MnPdNi6 (P4/mmm, tetragonal) was studied in LDA, where its magnetic moment equals 0.72 μB/atom.

Within PBE+U, quadruple perovskite CaCu3Cr4O12 is found to have a magnetic moment of 0.25 μB/atom.

A two-dimensional crystal of ferrous chromate (+3% uniaxial strain in its plane, at right angles to a shortest lattice vector) was studied in PBEsol, where its density of states within about 0.2 eV of the Fermi level equals 0.956 states/eV per atom, its spin polarisation near the Fermi level equals -16.45 %, its largest spin moment on one atom equals 1.947 μB, its energy relative to the unstrained cell equals 5.749 meV/atom and its uniaxial stress, positive in tension equals 3.119 N/m.

Within revTPSS, La3Si2N3O4 (Immm) (+2.25% biaxial strain in the (001) plane) is found to have an electron effective mass of 0.49 m_e.

Within r2SCAN, Co3ZnC (Pm-3m, cubic) (remark: doubtful) is found to have a longitudinal speed of sound in a polycrystal of 5.929 km/s, a transverse speed of sound in a polycrystal of 3.099 km/s and an elastic Debye temperature of 467.8 K.

Zr2AgIn (P4mm) (on the lattice of Ti2AgIn) was studied in LDA, where its mean distance to the nearest neighbour equals 2.778 Å and its mean distance from the Zr site to its 14 nearest neighbours equals 3.008 Å.

NbWSSe3 (P3m1) was studied in rev-vdW-DF2, where its density of states within about 0.2 eV of the Fermi level equals 0.464 states/eV per atom.

MgNiPBr (Pmm2, orthorhombic) was studied in PBE (remark: doubtful: it includes the strain energy of another functional's geometry), where its formation energy equals -0.34 eV/atom.

Within PBE, Ga4Al4N7As (Pm) (-1.6% uniaxial strain along [100]) is found to have a volume of 12.4 Å³/atom.

Zr4Ni4GeSi3 (Pm, monoclinic) was studied in MACE-MPA-0 (machine-learned potential) (remark: without LO-TO splitting), where its highest zone-center phonon equals 363 cm-1.

Within PBE+D3(BJ), MoReS3Se (P3m1, trigonal) (-3% uniaxial strain along [1-100]) is found to have a density of states within about 0.2 eV of the Fermi level of 0.351 states/eV per atom, an energy relative to the unstrained cell of 9.504 meV/atom and a uniaxial stress, positive in tension of -5.960 GPa.

Within PBEsol, TaNbP2 (Pmm2) is found to have a volume of 15.5 Å³/atom.